W at the Σ13 symmetric tilt grain boundary of fcc Cu with boundary plane (431) and tilt axis [-111] (Cu substitutional site, 2.4 Å off the boundary plane, 1 solute/0.98 nm²) was studied in DFT-r2SCAN (remark: this method missed its lab check), where its E_seg relative to a substitutional site in bulk Cu (negative if bound) equals -0.25 eV.
Mn at the coincidence interface of Cu(111) with O-terminated α-quartz SiO2(0001) (substituting on the most open Cu site, one solute atom per 0.66 nm², matched at 4:1 surface cells, rotated by 0°, SiO2 strained by 2.8% and 2.8%) was studied in DFT-r2SCAN (remark: not checked against measurements; an idealized interface, with no sites tried inside the SiO2; the solute relaxes over 1 Å off that site), where its E_seg relative to a substitutional site in bulk Cu (negative if bound) equals -1.38 eV.
Within r2SCAN+rVV10, Ni at the coincidence interface of Cu(111) with two sheets of graphene (one solute atom per 0.66 nm², matched at 12:13 surface cells, rotated by 16.1°, graphene strained by -1.5% and -1.5%) (remark: not checked against measurements; an idealized interface, with no sites tried inside the graphene) is found to have an energy change on moving the solute from a substitutional site in bulk Cu to the most stable segregation site of 0.02 eV.
Within RPBE, Rh segregant at the N-terminated Cu(111)/TiN(111) coincidence interface (area per solute 0.66 nm², supercell with 4:3 surface cells, rotation angle 30°, in-plane strains in TiN of -2.4% and -2.4%) (remark: not checked against measurements; an idealized interface, with no sites tried inside the TiN) is found to have an energy change on moving the solute from a substitutional site in bulk Cu to the most stable segregation site of 0.00 eV.
Within r2SCAN+rVV10, Ag at the coincidence interface of Cu(111) with two sheets of 2H-MoS2 (substituting on the most open Cu site, one solute atom per 1.04 nm², matched at 19:12 surface cells, rotated by 6.6°, MoS2 strained by -0.2% and -0.2%) (remark: not checked against measurements; an idealized interface, with no sites tried inside the MoS2) is found to have an E_seg relative to a substitutional site in bulk Cu (negative if bound) of -0.20 eV.
Within DFT-r2SCAN, interfacial Si at coincident Cu(111)/w-AlN(0001) (Al-terminated) (substitutional solute on the Cu sublattice at 1.3 Å from the interfacial plane, 0.72 nm² per solute, 13:9 supercell matching, rotation 13.9°, in-plane strain in AlN of -2.2% and -2.2%) (remark: not checked against measurements; an idealized interface, with no sites tried inside the AlN) is found to have an E_seg relative to a substitutional site in bulk Cu (negative if bound) of -0.29 eV.
Within r2SCAN+rVV10, Zn at the coherent interface of Cu(111) with two sheets of h-BN (substituting on the most open Cu site, one solute atom per 0.66 nm², matched at 1:1 surface cells, rotated by 0°, BN strained by 0.7% and 0.7%) (remark: not checked against measurements; an idealized interface, with no sites tried inside the BN) is found to have an E_seg relative to a substitutional site in bulk Cu (negative if bound) of -0.19 eV.
Mo at the coincidence interface of Cu(111) with bcc Ta(110) (solute on the most open Cu site, 0.78 nm² per solute atom, 14:10 surface-cell match, 10.2° rotation, Ta strain 3.1% and -2.7%) was studied in DFT-r2SCAN (remark: not checked against measurements; an idealized interface, with no sites tried inside the Ta), where its E_seg relative to a substitutional site in bulk Cu (negative if bound) equals -1.17 eV.
hafnium at the coincidence-lattice interface of copper (111) with the tantalum-terminated (0001) face of WC-type TaN (solute occupying the most compressed Cu site, one per 0.66 nm², surface cells matched 4:3, rotated by 30°, TaN strained -0.6% and -0.6%) was studied in DFT-r2SCAN (remark: not checked against measurements; an idealized interface, with no sites tried inside the TaN), where its E_seg relative to a substitutional site in bulk Cu (negative if bound) equals -0.12 eV.
Within DFT-r2SCAN, Sc at the Cu/β-Si3N4 coincidence phase boundary, (111) plane of Cu against (0001) plane of β-Si3N4 (substitutional solute on the Cu sublattice at 0.2 Å from the interfacial plane, 0.50 nm² per solute, 9:1 supercell matching, rotation 0°, in-plane strain in Si3N4 of -0.3% and -0.3%) (remark: not checked against measurements; an idealized interface, with no sites tried inside the Si3N4) is found to have an E_seg relative to a substitutional site in bulk Cu (negative if bound) of -1.54 eV.
Sn at the coincidence interface of Cu(111) with Mo(110) (one solute atom per 1.11 nm², matched at 10:8 surface cells, rotated by 5.3°, Mo strained by 0.3% and -1.7%) was studied in DFT-PBEsol (remark: not checked against measurements; an idealized interface, with no sites tried inside the Mo), where its energy change on moving the solute from a substitutional site in bulk Cu to the most stable segregation site equals -0.36 eV.
Within DFT-r2SCAN, platinum at the commensurate interface between Cu(111) and the Ta-terminated (0001) surface of trigonal Ta2N (solute occupying the most compressed Cu site, one per 0.72 nm², surface cells matched 13:9, rotated by 13.9°, Ta2N strained -1.2% and -1.2%) (remark: not checked against measurements; an idealized interface, with no sites tried inside the Ta2N; the solute relaxes over 1 Å off that site) is found to have an E_seg relative to a substitutional site in bulk Cu (negative if bound) of 0.18 eV.